Simulation summary

[DFT-PBEsol] hexagonal Au2Pd3Sr in P6/mmm: average volume per atom = 19.1 Å³ per atom
[DFT (LDA)] tetragonal CdMgLi2Sb2 in P-4m2: average volume per atom = 23.3 Å³ per atom
[MACE-MPA-0 (machine-learned potential)] tetragonal Zn3BN3 in P4/mmm: average volume per atom = 10.9 Å³ per atom
[hybrid DFT (HSE06)] orthorhombic Al5Nb in Amm2: average volume per atom = 16.3 Å³ per atom